First-principles data

crystal & case & functional & remark & result \\
\hline
Si(100)-(2×1):H with one H on each dimer atom & etch step (*Si)2(*SiH)SiF + F(g) → (*Si)2SiF2 + *SiH• (F• breaking the Si-Si dimer bond), 1.18 nm² cell & r²SCAN+rVV10 & - & length of the newly formed Si-F bond in the product 1.60 angstrom \\
amorphous SiO$_{2}$ with a surface OH concentration of 4.1 × 10¹⁴ cm⁻² & etch step (*O)3SiF + HF(g) → (*O)2SiF2 + *OH (HF breaking the Si-O back bond, with a neighbouring group of the surface as the proton's relay), at a site where one Si atom starts bonded to F at 1.58, O at 1.60, O at 1.61, O at 1.63 Å, 1.45 nm² cell & r²SCAN+rVV10 & one patch of a glass that a learned potential made; one site of one small amorphous model; the reference surface relaxed to a lower form; the surface is metastable, as it has a lower form & length of the newly formed Si-F bond in the product 1.58 angstrom; length of the new O-H bond in the product (shorter of two) 0.96 Å; length of the new O-H bond in the product (longer of two) 0.97 Å \\